{"formula": "(100)-oriented Si slab with a 2×1 reconstruction and every dimer atom singly terminated by F", "case": "one impact of a neutral 50 eV Ar atom, incident at 55° from the normal, on a line that passes 1.84 Å from F 1.5 Å above the top and 1.23 Å from F 1.5 Å above the top, slab at 0 K", "xc": "r2SCAN molecular dynamics", "remark": "not checked against measurements; one trajectory, not a mean", "number of the slab's bonds left broken between the atoms that remain, after relaxing": 5, "number of bonds created between the surviving slab atoms after relaxation": 5}
{"formula": "free sheet of graphene", "case": "one impact of a neutral 25 eV F atom, incident along the normal, aimed at a point 0.1 Å from the highest C atom, on a line that passes 0.10 Å from C at the top and 1.36 Å from C at the top, slab at 0 K", "xc": "r2SCAN molecular dynamics", "remark": "not checked against measurements; an atom too slow to escape was removed all the same; one trajectory, not a mean", "substrate broken-bond count (final state)": 0.00}